DFT results

| formula | symmetry | functional | shear modulus G [GPa] | Young's modulus of elasticity [GPa] | Poisson's ratio (μ) | density ρ [g/cc] | hydrostatic bulk modulus [GPa] | universal anisotropic index |
|---|---|---|---|---|---|---|---|---|
| Ba3 Cu2 Rh4 | C2/m | r2SCAN meta-GGA | 23.3 | 62.8 | 0.35 | 7.55 | 67.1 | 2.2 |